DFT results

Diethyl sulfide adsorbed on amorphous SiO2 with 4.1 OH/nm² (1.45 nm² supercell, gas pressure 10 Pa) was studied in transition-state theory on ωB97M-V//r2SCAN+rVV10 (remark: not checked against measurements; one patch of a glass that a learned potential made; the slab has a lower form), where its log10 θeq of the intact molecule at 250 °C, neglecting reactions equals -3.5.
An O atom (of a hydroxyl; neighbours Zn at 1.98 Å (which has 4 O), In at 2.28 Å (5 O); H at 0.987 Å; 0.99 Å from the defect) at interstitial H (charge +1; as a hydroxyl; nearest metals Zn at 2.3 Å, In at 2.7 Å, Zn at 2.7 Å, Zn at 2.8 Å and In at 2.8 Å) in a-InZnO (In:Zn = 1:3) was studied in r²SCAN (remark: such values missed their lab check; a learned potential made the glass), where its nuclear quadrupole coupling constant C_Q of ¹⁷O equals -4.86 MHz and its quadrupole asymmetry parameter η equals 0.31.
ClF3 adsorbed on amorphous Al2O3 with 7.2 OH per nm² (coverage 0.90 per nm², intact) was studied in RPBE-D3//r2SCAN+rVV10 (remark: not checked against measurements; one small patch, and a learned potential made the glass; the surface is metastable, as it has a lower form; at best metastable, as a reacted form is lower in r2SCAN+rVV10), where its adsorption energy, negative when adsorption is favourable equals -0.98 eV.
The reaction N-H* + HfCl4 → N-HfCl3* + HCl at a full inhibitor layer of butylamine (bound by BuNH2 → C4H11N*; 1.7 per nm²) on amorphous Si3N4 with 4.3 NH2 and 4.3 NH per nm² (1.16 nm² cell, gas at 10 Pa) was studied in transition-state theory on HSE06-D3(BJ)//r2SCAN+rVV10 (remark: not checked against measurements; its edge-sharing tetrahedra may be unusually reactive; no saddle was found; one patch of a glass that a learned potential made; the products lie above the transition state; the slab has a lower form; with estimated vibrations), where its log10 of the net rate per site in s⁻¹ at 150 °C, ignoring competing reactions equals 3.3, its log10 of the net rate per site in s⁻¹ at 250 °C, ignoring competing reactions equals 4.1 and its log10 of the net rate per site in s⁻¹ at 350 °C, ignoring competing reactions equals 4.1.
Within LAK on r2SCAN geometries, an O atom (bonded to 1 In, 1 Ga and 1 Zn; 3.43 Å from the defect) at interstitial H (charge -1; as a hydroxyl; nearest metals Zn at 2.6 Å, In at 2.7 Å, In at 2.8 Å, In at 3.0 Å and Ga at 3.2 Å) in amorphous multicomponent oxide with In, Ga and Zn cations in a mole ratio of 2:2:1 (remark: such values missed their lab check; a learned potential made the glass; metals trap two of the electrons, and in HSE06 such forms are almost never as stable as charge +1; includes a lasting rearrangement of the glass) is found to have a nuclear quadrupole coupling constant C_Q of ¹⁷O of 4.43 MHz.
the second transition state in the aqueous cleavage of the Si-O bond of Si(OH)3-OAl(OH)3⁻ (a cluster model of a silicate of Al) by water (3 further explicit waters, in pure water, associative path; at this point: Si-O breaks) was studied in B3LYP-D4/C-PCM, where its Si–O distance to the leaving group equals 2.254 Å and its absolute value of the imaginary frequency equals 146 cm^-1.
Within r2SCAN-D4//PBE0-D3(BJ), the gas-phase reaction CdF → Cd + F is found to have an enthalpy of bond dissociation at 298 K of 269.4 kJ/mol.
Within LAK on r2SCAN geometries, an In atom (bonded to 5 O at 2.09 to 2.16 Å) in a-InGaO (In:Ga = 1:5) (defect-free quenched configuration #2) (remark: such values missed their lab check, which had only other elements; a learned potential made the glass) is found to have a ¹¹⁵In nuclear quadrupole coupling constant (C_Q) of 145 MHz.
Within ωB97M-V//ωB97X-D3(BJ), gas-phase cleavage of the parent ion WO2I2⁺ into the fragment ion WO2I⁺ and atomic I (remark: not checked against measurements) is found to have a ΔE of dissociation at 0 K of 2.15 eV.
Within optB88-vdW//rev-vdW-DF2, the decomposition of surface-bound CH3C(C)CCH2 to surface-bound CH3C(C)CCH and hydrogen adatom on Ru(0001) (remark: not checked against measurements) is found to have a ΔE_rxn (species adsorbed separately) of -0.21 eV.
Within r2SCAN+rVV10, a surface Ni atom (bonded to H, 6 Al and 4 Ni, and to Si of the adsorbate; level with the adsorbate-free surface's top heavy atom) beside reacted SiH3Cl (split into SiH3 (on Ni) and Cl (on Al and Ni)) on clean NiAl(110) (adsorbate coverage of 1.08 per nm²) (remark: other products may be lower) is found to have a Ni-H bond distance of 1.59 Å, a smallest bond length d(Ni–Al) of 2.50 Å, a longest Ni–Al bond of 2.56 Å, a shortest Ni–Ni bond length of 2.74 Å, a max. Ni-Ni bond distance of 2.91 Å and a distance from surface Ni to the bonded Si atom of the adsorbate of 2.38 Å.
Within r²SCAN, an O atom (bonded to 3 Ga and 1 Zn; 3.24 Å from the defect) at interstitial H (charge +1; as a hydroxyl; nearest metals Ga at 2.4 Å, In at 2.4 Å, Zn at 2.5 Å, Ga at 2.6 Å and Ga at 2.9 Å) in amorphous multicomponent oxide with In, Ga and Zn cations in a mole ratio of 2:3:1 (remark: not checked against measurements; a learned potential made the glass; without the cell's charged background, about 0.2 eV higher per unit of positive charge; with the core hole its sign may differ) is found to have an initial-state O 1s core-level binding energy shift relative to the O average in the defect-free film of 0.52 eV and an O 1s binding energy shift in the initial-state approximation, relative to the same atom without the defect of 0.13 eV.
the gas-phase dissociation AlMe2(NSi2H6)⁺ → AlMe(NSi2H6) + CH3⁺ was studied in ωB97M-V//ωB97X-D3(BJ) (remark: not checked against measurements), where its ΔE of dissociation at 0 K equals 4.59 eV.
Within r2SCAN+rVV10//rev-vdW-DF2, adsorbed TiBr4 on the silicon-terminated (111) surface of C54-phase TiSi2 already bearing 10.3 chlorine adatoms per square nanometer (1.36 nm² of surface per periodic cell) (remark: the same calculation in rev-vdW-DF2 missed its lab check on clean surfaces; the surface itself rearranges; the layer rearranges into a lower form than its reference; it may split as it lands; an adsorbed state may be short-lived; the layer has a lower arrangement that the search missed; may include a further rebuilding of the surface; it binds differently on the clean surface) is found to have a change in adsorption energy relative to the clean surface (positive = weaker binding) of 0.54 eV.
a free-standing (01-11) film of 4 cation layers cut from hexagonal (P-3m1) La2O3 (indexed on a 3.9 × 3.9 × 6.1 Å cell, bare) was studied in one-shot HSE06 on r2SCAN+rVV10 orbitals and geometries (remark: not checked against measurements; the k-mesh can miss a band edge), where its mean IE of the two faces equals 5.76 eV, its E_vac − E_CBM averaged over both faces equals 1.03 eV and its computed E_gap (counting any surface states) equals 4.72 eV.
Within RPBE//r2SCAN+rVV10, the reaction HCl(g) → HCl(surface, split or whole) on hydroxylated rutile SnO2(110), with 4.7 terminal OH and 4.7 bridging OH per nm², after adsorbing 0.8 HCl per nm² (1.29 nm² cell) (remark: not checked against measurements; sensitive to the slab's thickness) is found to have a cumulative average reaction energy up to this coverage, starting from zero of -0.62 eV.
Within DD-PBE0 + transition-state theory with r2SCAN prefactors, a substitutional H on an O site in amorphous indium gallium oxide (In/Ga = 2/1) (per-site values, averaged) (remark: a learned potential made the glass; not checked against measurements; in r2SCAN it would probably ionise first at some sites) is found to have a log10(k/s⁻¹) for the lowest-barrier M–H → hydroxyl conversion at 100 °C, q = +1 of -2.9, a log10(k/s⁻¹) for the lowest-barrier M–H → hydroxyl conversion at 250 °C, q = +1 of 1.7 and a log10(k/s⁻¹) for the lowest-barrier M–H → hydroxyl conversion at 400 °C, q = +1 of 4.3.
Within transition-state theory on r2SCAN+rVV10, the reaction MoO2Cl2 → MoO2Cl* + Cl* at a full inhibitor layer of butylamine (bound by BuNH2 → C4H10N* + ½ H2; 5.9 per nm²), less one molecule per cell, on bare Mo(110) (1.54 nm² cell, gas at 10 Pa) (remark: not checked against measurements; from a constrained structure, not a true saddle; the adsorbed precursor is ionized, so this holds only at about one per cell; the inhibitors move aside, over an unknown barrier; the rate leaves out the wait in a deeper state, so may be far too fast; the top may be a constrained point on the way into the layer; with estimated vibrations) is found to have a log10 of the frequency factor for reaction of the adsorbed molecule in s⁻¹ at 400 °C of 12.2 and a log10 of the surface reaction rate constant relative to the adsorbed state, k in s⁻¹, T = 400 °C of 3.4.
The reaction CH3Cl(g) → CH3* + Cl* (dissociative adsorption) at two neighbouring top atoms (bare C and bare C) on otherwise hydrogen-covered 4H-SiC(000-1) (cell cross-section 0.98 nm² parallel to the surface) was studied in rev-vdW-DF2//r2SCAN+rVV10 (remark: r2SCAN+rVV10 missed its lab check on barriers; a higher saddle may lie on the way; a spin crossing wasn't calculated), where its Ea from the adsorbed state equals 0.78 eV, its apparent activation energy (TS relative to the separated reactants) equals 0.50 eV, its ΔE‡_rev equals 4.15 eV and its energetic span of the reaction path (largest rise from any state to a later one) equals 0.78 eV.
The point defect Cu_Si in diamond cubic Si (Fd-3m) (net charge -2, electron spin 1/2, roughly Cs local symmetry) was studied in r2SCAN on HSE06 geometries, where its net spin magnetization summed over all Cu sites equals 0.21 electrons and its net spin magnetization summed over all Si sites equals 0.79 electrons.
the decomposition of adsorbed cyclo[CH2CH2CH2CH2CH] to adsorbed cyclo[CH2CH2CH2CHCH] and adsorbed H on Si-terminated tetragonal MoSi2(112) was studied in harmonic transition-state theory on r2SCAN+rVV10//rev-vdW-DF2 (remark: the same calculation in rev-vdW-DF2 missed its lab check on barriers; the barrier may be too low, as DFT didn't follow the whole path), where its log10 of the forward rate constant in s⁻¹ at 200 °C equals -4.2, its log10 of the forward rate constant in s⁻¹ at 300 °C equals -1.2, its log10 of the forward rate constant in s⁻¹ at 400 °C equals 0.9 and its base-10 logarithm of the per-site reverse rate constant in s⁻¹ at 300 °C and unit coverages equals -0.4.
a vacant O site with NH introduced, near the interface of amorphous Al2O3 on amorphous InGaZnO4 (5.1 Å into the a-Al2O3 from interface 1) was studied in HSE06 (remark: one site in one model; the passivant doesn't stay bonded at the defect), where its net spin polarization N↑ − N↓ in charge state +1 equals 1 μB and its largest local magnetic moment by Hirshfeld analysis, on N, charge state +1 equals 0.70 μB.
Within ωB97M-V//ωB97X-D3(BJ), gaseous Ga(O2CH) (name: (formato)gallium) is found to have a gallium 4s content of the orbital vacated by vertical electron removal of 43 %, an oxygen 2p content of the orbital vacated by vertical electron removal of 35 %, a gallium 4p content of the orbital vacated by vertical electron removal of 13 %, a hydrogen 1s content of the orbital vacated by vertical electron removal of 5 % and a √⟨r²⟩ of the orbital emptied upon vertical ionization of 1.9 Å.
Within PBEsol on r2SCAN geometries, interstitial Pb in a-SiCN:H with 39 at.% H (defect charge +1, EF at mid-gap, mean over cells (lowest-energy site in each)) (remark: not checked against measurements; the glass is a bond-switching model; charge or spin leaves the guest in some cells) is found to have a solution energy relative to bulk Pb of 2.43 eV and a solution energy referenced to the isolated Pb atom of -0.92 eV.
the gas-phase dissociative ionization e⁻ + ZnCpEt → ZnEt⁺ + Cp + 2 e⁻ was studied in r2SCAN-D4//ωB97X-D3(BJ) (remark: not checked against measurements), where its thermochemical reaction threshold ΔE(0 K) equals 9.98 eV.
An In atom (neighbours O at 2.08, 2.16, 2.16 and 2.29 Å; H at 1.79 Å; nearest metal In at 2.99 Å; 1.79 Å from the defect) at interstitial H (charge -1; as H on metal; nearest metals In at 1.8 Å, In at 2.1 Å, Zn at 2.6 Å, Ga at 3.1 Å and In at 3.2 Å) in amorphous In-Ga-Zn oxide (In:Ga:Zn = 3:1:2) was studied in r2SCAN ΔSCF (remark: not checked against measurements; a learned potential made the glass; usually not the lowest form at this charge; without the cell's charged background, about 0.2 eV higher per unit of positive charge), where its ΔEB(In 3d) with respect to the pristine-film In average equals 0.07 eV.
H migration by the interstitial mechanism in Co (P63/mmc) (ferromagnetic, at the highest saddle for diffusion in three dimensions, H next to 3 Co) was studied in RPBE (remark: rough, from a coarse k-mesh), where its trace of the relaxation volume tensor equals 3.1 Å³.
Within scalar-relativistic ωB97M-V, a neutral F atom interacting with a neutral Ta atom in vacuum (lowest state found, E(AB) − E(A) − E(B)) (remark: not checked against measurements) is found to have an energy relative to the separated atoms at R = 0.2 Å of 10263.2 eV, an energy relative to the separated atoms at R = 0.25 Å of 6286.7 eV, an energy relative to the separated atoms at R = 0.3 Å of 4065.4 eV, an energy relative to the separated atoms at R = 0.35 Å of 2698.4 eV, an energy relative to the separated atoms at R = 0.4 Å of 1852.2 eV and an energy relative to the separated atoms at R = 0.45 Å of 1312.9 eV.
the gas-phase reaction Rh(EtCp)(chd) + H2 → RhH(chd) + EtCpH (chd: 1,3-cyclohexadiene) was studied in ωB97M-V//PBE0-D3(BJ) (remark: not checked against measurements; the saddle lies below the separated products; oxidative addition wasn't searched), where its one-step activation enthalpy at 298 K relative to the separated reactants equals 191.7 kJ/mol, its single-step activation free energy from separated reactants at 298 K and 1 bar equals 225 kJ/mol, its single-step activation free energy from separated reactants at 500 K and 1 bar equals 249 kJ/mol and its single-step activation free energy from separated reactants at 700 K and 1 bar equals 273 kJ/mol.
wurtzite ZnO ((0001) film at +3% biaxial strain) was studied in G0W0@r2SCAN on r2SCAN+rVV10 geometries (remark: the same calculation in HSE06 missed its lab check; an electronic state is unsure), where its computed E_gap equals 3.07 eV.
Within r²SCAN, a Ga atom (bonded to 5 O; 3.54 Å from the defect) at an O vacancy holding one H (charge -1; as H on metal; the missing O was bonded to 2 Ga and 1 Zn; nearest metals Ga at 1.3 Å, Ga at 2.0 Å, Zn at 2.1 Å, Ga at 3.1 Å and Ga at 3.3 Å) in a-GaZnO (Ga:Zn = 2:1) (remark: not checked against measurements; a learned potential made the glass; metals trap two of the electrons, and in HSE06 such forms are almost never as stable as charge +1; without the cell's charged background, about 0.2 eV higher per unit of positive charge; with the core hole its sign may differ) is found to have an initial-state Ga 1s core-level binding energy shift relative to the Ga average in the defect-free film of 0.00 eV and a Ga 1s binding energy shift in the initial-state approximation, relative to the same atom without the defect of -0.08 eV.
An O atom (bonded to 3 In and 1 Ga; 2.42 Å from the defect) at interstitial H (charge -1; as H on metal; nearest metals In at 1.7 Å, Ga at 2.4 Å, In at 2.6 Å, In at 3.1 Å and In at 3.2 Å) in InGaZnO4 with an amorphous structure was studied in LAK on r2SCAN geometries (remark: such values missed their lab check; a learned potential made the glass; usually not the lowest form at this charge; the sign means little, as η is near 1), where its nuclear quadrupole coupling constant C_Q of ¹⁷O equals 2.93 MHz.